Simulation summary

[PET-OMAD-S (machine-learned potential)] GaAlNSb in P3m1, No. 156 (remark: without LO-TO splitting): top zone-centre optical mode = 570 cm⁻¹
[PET-OMat-S (machine-learned potential)] In2NiSn in Fm-3m (remark: without LO-TO splitting): top zone-centre optical mode = 108 cm⁻¹